DFT results

| Crystal | Symmetry | Case | Theory | Remark | Result |
|---|---|---|---|---|---|
| bromine-assisted activation HI* + Br* → HBr* + I* on Mo(110) precovered with 6.2 Br per nm² | - | simulation cell of 1.12 nm² in the surface plane | harmonic transition-state theory on rev-vdW-DF2 | this method missed its lab check on clean surfaces' barriers; the layer rearranges into a higher form than its reference, and a lower one may exist; the path may rise further; only an estimate, as no saddle converged | log10 of the forward rate constant in s⁻¹ at 200 °C, per site at unit coverages 1.8; log10 of the forward rate constant in s⁻¹ at 300 °C, per site at unit coverages 3.6; log10 of the forward rate constant in s⁻¹ at 400 °C, per site at unit coverages 4.9; log10 of the reverse reaction rate per site in s⁻¹ at unit coverages and 300 °C 3.7 |
| α-aluminium oxide | R-3c | Ga dopant on an Al site (Ga_Al), charge 0, atom: O with 3 Al at 1.85 to 1.97 Å and 1 Ga at 1.90 Å, 1.9 Å from the defect | PBEsol ΔSCF on r²SCAN geometries | such values missed their lab check | O 1s core-level binding energy shift from the defect-free crystal 0.06 eV |
| process CoH(CO)(g) + e⁻ → Co(CO)(g) + H⁺(g) + 2e⁻ | - | - | r²SCAN-D4//ωB97X-D3(BJ) | not checked against measurements | thermodynamic threshold energy at 0 K 16.57 eV |
| amorphous Si44O66 cell representing SiOₓ at x = 1.5 | - | reaction Si-O + H2O → Si-OH + H-O of one molecule with one Si-O bond, attack at the Si of one SiO4 unit, 1.63 Å bond picked for low final-state energy, leaving O shared by 2 Si with a bridging angle of 153° | r²SCAN+rVV10 | this method missed its lab check on reaction energies; the glass is a bond-switching model | change in Gibbs free energy on reaction at 1 bar per gaseous species and 25 °C 0.10 eV; change in Gibbs free energy on reaction at 1 bar per gaseous species and 400 °C 0.69 eV; change in Gibbs free energy on reaction at 1 bar per gaseous species and 900 °C 1.45 eV |